Calculations on a defect pair of a vanadium dopant on a Si site and a Cl dopant on a C site in 4H-SiC (P6₃mc, No. 186) (4H polytype, charge 0, spin 1, on the quasi-cubic site of C and the quasi-cubic site of Si, about Cs symmetry, nucleus: Si with 4 C at 1.84 to 1.93 Å, 2.7 Å from the atom with the most spin, mean of 2 alike) with HSE (remark: the isotropic part lacks core polarization) yield a ²⁹Si isotropic hyperfine coupling constant of -17.9 MHz and an anisotropic ²⁹Si hyperfine constant b (A∥ = a + 2b) of -0.81 MHz.